First-principles data

compound & symmetry & system & functional & average volume per atom [Å3/atom] \\
\hline
Y3Sc2In2N7 & R-3m & - & PBEsol & 12.9 \\
VCoGe & P63/mmc & ε_biax = -0.8% in the (0001) plane & HSE06 & 12.0 \\